Calculated properties

PbCuLi2 (F-43m, no. 216), lattice parameters set to Li2CuSn values | PBEsol | computed band gap 0.00 eV